First-principles data

When Al2Ca5Sb6 (space group Pbam, No. 55) is calculated with r2SCAN with the gap of HSE06, with independent particles, the film's extinction coefficient k at 365 nm is 2.36 and the film's refractive index n at 365 nm is 3.95.
We ran r2SCAN, with independent particles on Th8Al12La6CaNaSi12O20 (space group R-3m, No. 166) and found that its film's extinction coefficient k at 365 nm is 1.88 and its film's refractive index n at 365 nm is 2.79.
We ran r2SCAN, with independent particles on ScW3Re (space group R3m) and found that its film's extinction coefficient k at 365 nm is 3.42 and its film's refractive index n at 365 nm is 3.23.
We ran r2SCAN, with independent particles on InIr4Sc3 (space group Im-3m, No. 229) and found that its film's extinction coefficient k at 365 nm is 1.64 and its film's refractive index n at 365 nm is 2.99.
When MgYSi (space group P63/mmc, No. 194) is calculated with r2SCAN, with independent particles, the film's extinction coefficient k at 365 nm is 2.47 and the film's refractive index n at 365 nm is 2.72.
When TaPtGa (space group P63/mmc) is calculated with r2SCAN, with independent particles, the film's extinction coefficient k at 365 nm is 2.47 and the film's refractive index n at 365 nm is 2.49.
When Ti5FeOs2O (space group P4/mmm) is calculated with r2SCAN, with independent particles, the film's extinction coefficient k at 365 nm is 3.31 and the film's refractive index n at 365 nm is 3.32.
We ran r2SCAN, with independent particles on Al4LaCaSi4 (space group P-3m1, No. 164) and found that its film's extinction coefficient k at 365 nm is 2.80 and its film's refractive index n at 365 nm is 3.62.
We ran r2SCAN, with independent particles on V2MnOs (space group Fm-3m) and found that its film's extinction coefficient k at 365 nm is 3.22 and its film's refractive index n at 365 nm is 3.57.
When kotulskite (PdTe) is calculated with r2SCAN, with independent particles, the film's extinction coefficient k at 365 nm is 1.44 and the film's refractive index n at 365 nm is 1.73.
We ran r2SCAN+U with the gap of HSE06, with independent particles on HgCu2O4 (space group I41/a, No. 88) and found that its film's extinction coefficient k at 365 nm is 1.72 and its film's refractive index n at 365 nm is 3.68.
When Mn4Si7 (space group P-4c2) is calculated with r2SCAN with the gap of HSE06, with independent particles, the film's extinction coefficient k at 365 nm is 1.40 and the film's refractive index n at 365 nm is 3.84.